Calculations on the reaction H2* → 2 H* on Al-terminated Al3Ta(110) precovered with 8.6 CH3 per nm² (1.4 nm² cell) with optB88-vdW//rev-vdW-DF2 (remark: the same calculation in rev-vdW-DF2 missed its lab check on clean surfaces' barriers; the layer has a lower arrangement that the search missed; the saddle is mainly another motion than the bond's breaking; it binds differently on the clean surface) yield a difference in gas-referenced transition-state energy between the covered and clean surfaces (covered − clean) of -0.38 eV. With LAK on r²SCAN geometries, we obtain for a Zn atom (bonded to 4 O; 2.52 Å from the defect) at interstitial H (charge +1; as a hydroxyl; nearest metals Zn at 2.2 Å, Zn at 2.3 Å, Zn at 2.4 Å, Zn at 2.5 Å and Zn at 2.6 Å) in amorphous In-Zn mixed oxide with a molar In-to-Zn ratio of 1:5 (remark: such values missed their lab check; a learned potential made the glass; the sign means little, as η is near 1) an electric quadrupole interaction constant C_Q(⁶⁷Zn) of -11.3 MHz. Calculations on gaseous Os(C16H20) (C16H20 has SMILES CC(C)(c1ccc[cH-]1)C(C)(C)c1ccc[cH-]1) (from the crystal with space group P21/c, 12 formula units per primitive cell, hypothetical packing copied from the Ru analogue) with rev-vdW-DF2 yield an electric dipole moment of 1.55 D and an average Os-C bond distance of 2.182 Å. Calculations on the gas-phase ion-pair formation e⁻ + Sn(MeCp)2 → Sn(MeCp)⁺ + MeCp⁻ + e⁻ with B2GP-PLYP-D3(BJ)//ωB97X-D3(BJ) (remark: not checked against measurements) yield a reaction threshold energy from thermochemistry at 0 K of 6.17 eV. Calculations on the gas-phase DEA channel yielding allyl⁻ and ZrCl₃ from Zr(allyl)Cl₃ with CCSD(T)//ωB97X-D3(BJ) (remark: not checked against measurements) yield a reaction threshold energy from thermochemistry at 0 K of 2.31 eV. With rev-vdW-DF2, we obtain for HCOO adsorbed on a Rh(111) slab already carrying 2.5 Me-amd per nm² (1.57 nm² cell, Me-amd: N,N'-dimethylacetamidinate) a sum of net atomic Bader charges over the adsorbate of -0.61 e, a change in work function due to adsorption of 0.01 eV and a maximum harmonic vibrational wavenumber of the adsorbate of 2840 cm⁻¹. Calculations on an O atom (bonded to 1 Ga and 2 Zn; 3.83 Å from the defect) at an O vacancy with two H 2.7 and 4.2 Å away (charge +2; as one H on metal and a hydroxyl; the missing O was bonded to 3 Ga; the metals nearest to the vacant site are Ga at 2.0 Å, Ga at 2.1 Å, Ga at 2.4 Å, Ga at 2.8 Å and Ga at 3.4 Å) in amorphous Ga-Zn mixed oxide with a molar Ga-to-Zn ratio of 5:1 with HSE06 on r²SCAN geometries (remark: such values missed their lab check; a learned potential made the glass) yield a NQCC C_Q for ¹⁷O of 4.87 MHz. Calculations on an Al atom (bonded to H and 2 C, and to 2 O of the surface) of intact adsorbed AlHMe2 on monoclinic HfO₂(1̄11) hydroxylated to 2.3 bridged and 2.3 terminal OH groups/nm² (coverage 0.76 per nm²) with PBEsol ΔSCF on r²SCAN+rVV10 geometries (remark: its lab check passed, but had no case like this; its calibration, in a metal, may not carry over; a bond of the surface opens) yield an E_B(Al 2p3/2) (adsorbate-free surface E_vac = 0, calibrated to one experimental line) of 78.00 eV. With PBEsol on HSE06 geometries, we obtain for Zr on Y's site next to interstitial O in cubic Y2O3 (Ia-3) (charge 0, spin 1/2, on the Y site with 6 O at a mean 2.28 Å, about C1 symmetry, nucleus: O with 1 O at 2.17 Å, 1 Zr at 2.20 Å and 3 Y at 2.27 to 2.48 Å, 2.17 Å from the atom with the most spin) (remark: this charge is never the stable one) an a_iso(¹⁷O) of -49.3 MHz, a ¹⁷O anisotropic hfi parameter (A∥ − a)/2 of -52.7 MHz, a ¹⁷O quadrupolar coupling constant C_Q of -4.75 MHz and a net unpaired spin inside the atomic Voronoi polyhedron of 0.345 electrons. Calculations on a vacancy–nitrogen defect pair (V_La–N_O) in A-type La₂O₃ (charge +2, at a 4-fold site of O, C1 symmetry, local vibrational mode: the highest of 3, mainly a stretch of O-N) with RPBE at r²SCAN's lattice (remark: its lab check passed, but had no case like this) yield a vibrational frequency in the harmonic approximation of 1300 cm⁻¹. Calculations on an O atom (bonded to 4 In at 2.16 to 2.28 Å) in amorphous In-Ga mixed oxide with a molar In-to-Ga ratio of 3:1 (defect-free, quenched sample 8) with r²SCAN (remark: such values missed their lab check; a learned potential made the glass) yield a NQCC C_Q for ¹⁷O of 3.54 MHz and a η_Q of 0.23. With RPBE//rev-vdW-DF2, we obtain for MoOCl₄* → MoOCl₃* + Cl* on Mo(321) already carrying 10.8 × 10¹⁴ O adatoms/cm² (1.11 nm² cell) (remark: the barrier may be too high, as the path starts above the reactants' lowest state; the layer rearranges into a higher form than its reference, and a lower one may exist; any barrier to entering the layer is left out) a transition-state energy referenced to the vapour-phase reactant of -0.22 eV. Calculations on an In atom (bonded to 7 O; to 6 O without the defect; 3.09 Å from the defect) at interstitial H (charge -1; as a hydroxyl; nearest metals Zn at 2.6 Å, In at 2.9 Å, In at 2.9 Å, Ga at 3.0 Å and In at 3.1 Å) in amorphous In-Ga-Zn oxide (In:Ga:Zn = 3:1:1) with r²SCAN (remark: not checked against measurements; a learned potential made the glass; it may ionize in a larger cell; metals trap two of the electrons, and in HSE06 such forms are almost never as stable as charge +1; without the cell's charged background, about 0.2 eV higher per unit of positive charge; with the core hole its sign may differ) yield an initial-state In 1s core-level binding energy shift relative to the In average in the defect-free film of 0.17 eV and an In 1s binding energy shift in the initial-state approximation, relative to the same atom without the defect of 0.20 eV. Calculations on a manganese interstitial defect (Mnᵢ) in zincblende SiGe (an ordered alloy, charge 0, spin 3/2, about C3v symmetry, nucleus: Si with 4 Ge at 2.38 to 2.43 Å and 1 Mn at 2.53 Å, 2.53 Å from the atom with the most spin) with HSE (remark: the ground state is unsure; the isotropic part lacks core polarization) yield a Si-29 contact hyperfine constant of 5.52 MHz and an axial spin-dipolar term b of the ²⁹Si A-tensor (A∥ = a_iso + 2b) of 1.05 MHz. Calculations on cleavage of Si₃H₈* into SiH₃SiH₂SiH₂* + H* on a NbSi₂(101̄2) slab terminated by Si and pre-covered by 3.9 N(CH₃)₂ per nm² (1.53 nm² cell) with RPBE//rev-vdW-DF2 (remark: not checked against measurements; an adsorbed state may be short-lived; it may split as it lands; the layer rearranges into a higher form than its reference, and a lower one may exist; an adsorbate has partly split) yield a reaction energy with each species adsorbed separately of 0.59 eV. Calculations on a Ga atom (bonded to 4 O; 3.22 Å from the defect) at interstitial H (charge +1; as a hydroxyl; nearest metals Ga at 2.3 Å, Ga at 2.5 Å, Ga at 2.6 Å, Ga at 3.0 Å and Ga at 3.2 Å) in amorphous In-Ga mixed oxide with a molar In-to-Ga ratio of 1:5 with HSE06 on r²SCAN geometries (remark: such values missed their lab check; a learned potential made the glass) yield a ⁷¹Ga quadrupole coupling C_Q (eQV_zz/h) of -20.6 MHz. With r²SCAN+rVV10, we obtain for the band of the torsion of OH bonded to Hf (one mode per cell) at the reacting site before the step Hf-O-H* + GaMe3 → Hf-O-GaMe2* + CH4 (earlier: HfCl4 binds at O-H and loses Cl as HCl, then H2O replaces the grafted group's Cl with OH, releasing HCl (three times)) on OH-terminated α-cristobalite SiO₂(101) with 4.9 single Si-OH groups per nm² (1.6 nm² cell) (remark: not checked against measurements; less sure, as it couples to atoms that were held) an I_IR per cell (E ⊥ surface) of 24 km/mol. Calculations on GaP (F-43m) with Zn on 6.25% of the Ga sites (1.5×10²¹ cm⁻³) (periodic array of neutral dopants, at the undoped r2SCAN lattice, no spin-orbit coupling) with r²SCAN (remark: not checked against measurements) yield a hole Fermi energy E_v − E_F of the undoped host at equal hole density in the rigid-band approximation of 0.335 eV and a rigid-band density of states at the Fermi level of the undoped host at the same hole concentration of 7.3e+21 per eV per cm³. With rev-vdW-DF2 on r²SCAN+rVV10 geometries, we obtain for the reaction La-O + CH3OH → La-OCH3 + H-O of one molecule with one La-O bond in glassy La₂Si₂O₇ (at one 2.16 Å bond picked for a low transition state and for a low product, with the attacked La bonded to 6 O, and the leaving O to 3 La at angles of 127° and 138° to the bond) (remark: not checked against measurements; a learned potential made the glass; other bonds change too; the search is unsure in glasses with a metal; the starting state may be no true minimum) a ΔE(free molecule + empty glass → pre-reaction complex) of -0.88 eV. Calculations on the reaction O-H* + ZrCp(NMe2)3 → O-Zr(C5H5)(NMe2)2* + HNMe2 (first ligand exchange) on OH-terminated β-Ga₂O₃(010) with 5.8 terminal OH/nm² plus 5.8 bridging OH/nm² (1.37 nm² cell) with RPBE//r²SCAN+rVV10 (remark: not checked against measurements) yield a pre-reaction adsorption energy, negative when bound of 0.43 eV, a net reaction energy including product desorption, from separated reactants to separated products of -0.13 eV, an energy change from the separated reactants to the separated products, at the energetically preferred site found of 0.49 eV, a ΔE_rxn from the separated reactants to the adsorbed products, prior to desorption of 0.94 eV and a product desorption energy of -1.07 eV. With r²SCAN+rVV10, we obtain for the RuO₂/o-Hf₀.₅Zr₀.₅O₂/RuO₂ stack in short circuit ((001)-oriented Pca2_1 film, O-terminated (100) electrodes) (8 cation planes thick, ordered alloy, rutile RuO2 strained to fit the film, abrupt single-domain model, polarization counted from cubic fluorite, with 1/2 O removed and 1/2 F added for each outermost cation at its top interface, polarized away from the top interface) (remark: not checked against measurements) an out-of-plane polarization at the film center normalized to the bulk value of 76 %. With optB88-vdW//rev-vdW-DF2, we obtain for the elementary step (CH₃)₂NNH₂* → N(CH₃)₂* + NH₂* over Ir(111) in the presence of 7.8 preadsorbed NH species per nm² (1.03 nm² cell) (remark: the same calculation in rev-vdW-DF2 missed its lab check on clean surfaces' barriers; the layer has a lower arrangement that the search missed; any barrier to entering the layer is left out) a transition-state energy referenced to the vapour-phase reactant of -0.07 eV. With RPBE on rescaled r²SCAN geometries, we obtain for a free-standing 1.12 nm thick (111) film of RuAl (Pm-3m) (13 atomic layers, both faces Al-terminated, with 6.5 O atoms/nm² adsorbed in an ordered layer on the top face) (remark: this method missed its lab check on elements' work functions) an average work function of the top and bottom surfaces of 4.99 eV. With LAK on r²SCAN geometries, we obtain for Si₃Ge in the P-4m2 structure with 2.08% substitution of Ge by N (2.5×10²⁰ cm⁻³) (ordered alloy, periodic array of neutral dopants, at the undoped r2SCAN lattice, site symmetry m, no spin-orbit coupling) (remark: not checked against measurements; another form is close in energy, and other methods may prefer it; one dopant per cell can't show mixed charge states) a number of mobile carriers per dopant in the bands of the host of 0.00.